Bi5SbS4Te5 (P3m1) / PET-OMat-S+D3(BJ) (machine-learned potential) / E_f -0.29 eV/atom
NiAu5In4 (P-1, No. 2), Ga on the In site (Ga_In) (next to 4 Au and 2 Ni), 1 in 12 / PBEsol / density of states within about 0.4 eV of the Fermi energy 0.391 states/eV per atom
Nb2V3Fe (R-3m, No. 166) / HSEsol / density of states within about 0.4 eV of the Fermi energy 0.542 states/eV per atom
KP2BiS6 (P2_1, No. 4), neutral vacant Bi site (Va_Bi), 40-atom cell / mTASK / total spin moment ms of the cell 1 μB / maximum local spin moment 0.318 μB